Simulation summary

* SiO2 (space group Ima2, no. 46), under +3% shear between [001] and [100]: DFT-PBE strain energy Es 1.014 meV/atom, shear stress 0.563 GPa
* ordered Si0.5Ge0.5C7 (space group Imm2, no. 44), +1.5% biaxial strain parallel to (100): GFN1-xTB (tight binding) strain energy Es 8.419 meV/atom, mean in-plane stress σ∥ (positive = tensile) 12.31 GPa
* cubic SrTiO3 (space group Pm-3m, no. 221), +1% axial strain in the [001] direction: DFT-PBE strain energy Es 0.908 meV/atom, axial stress under uniaxial loading (tensile positive) 2.524 GPa
* Ba3Ga3Si2NbO14 (space group P321), +5.4% shear strain between [1-100] and [0001]: PET-OMat-S (machine-learned potential) strain energy Es 6.678 meV/atom, shear stress 2.636 GPa